Calculated properties

compound	symmetry	case	functional	result	experiment
FeO	P21/c	-	r2SCAN+U	calculated density 4.73 g/cm^3; decomposition energy (negative if stable) 63 meV per atom	FeO (cubic, Fm-3m): density = 5700 kg/m³, or 5.7 g/cm³ (298 K)
intermetallic RuIrCu2Zn4	No. 38	-	DFT-r2SCAN	theoretical band gap Eg 0.0 eV	-
tantalum tungsten boride TaWB3	No. 63	-	DFT-PBE	V/N 10 A^3/atom	-
EuSO4	No. 82	-	r2SCAN+rVV10	theoretical smallest direct band-gap energy Eg,dir 1.44 eV	-
cesium lithium molybdenum chloride Cs2LiMoCl6	No. 44	-	r2SCAN+U+rVV10	calculated density 3.53 g/cm^3; decomposition energy (negative if stable) 30 meV per atom	-
LaCo4Tl4	I4/m	-	DFT-PBEsol	V/N 19 A^3/atom	-
lithium chromium nitride Li9Cr2N7	No. 5	-	DFT-r2SCAN	formation energy per atom -0.7 eV atom⁻¹	-
NaCaBi	F-43m	-	r2SCAN+rVV10	formation energy per atom -0.8 eV atom⁻¹	-
lanthanum iridium boride La3Ir7B2	No. 166	-	DFT-r2SCAN	magnetization M 0.0 μ_B/atom	-
K2CoI3F	No. 8	-	r2SCAN+U	formation energy per atom -1.5 eV atom⁻¹	-
elpasolite K2LiScF6	-	-	r2SCAN+rVV10	formation energy per atom -3.7 eV atom⁻¹	-
ordered Mg0.5Zn0.5Se	No. 26	-	DFT-r2SCAN	V/N 25 A^3/atom	-
As3SeCl	No. 157	-	r2SCAN+D4	V/N 28 A^3/atom	-
niobium aluminum boride Nb5Al3B	No. 193	temperature: 2400	PET-MAD	mean linear thermal expansion coefficient from 300 to 2400 K by molecular dynamics with a universal interatomic potential 9.3 ×10⁻⁶ K⁻¹; largest minus smallest linear CTE along the crystallographic axes (300 to 2400 K, molecular dynamics with a foundation potential) 2.6 ×10⁻⁶ K⁻¹	-
silver iron chloride AgFe2Cl7	No. 15	-	r2SCAN+U+rVV10	largest atom-resolved magnetic moment 3.98 Bohr magnetons; magnetic polarization J 0.00 T; lowest energy among non-FM spin configurations, referenced to FM -95 meV per magnetic atom	-
lithium chromium vanadium fluoride LiCrVF6	No. 163	-	DFT-PBE	largest atom-resolved magnetic moment 2.67 Bohr magnetons; magnetic polarization J 0.70 T; lowest energy among non-FM spin configurations, referenced to FM 22 meV per magnetic atom	-